- m-ZrO₂ (001) slab in vacuum (P21/c, 6 cation layers), 1 × (O → 2 F) per face per cell, cell area 27 Å²: HSE06 on r2SCAN+rVV10 geometries (remark: this method missed its lab check; the k-mesh can miss a band edge) IP (bulk VBM, average of both sides) 8.45 eV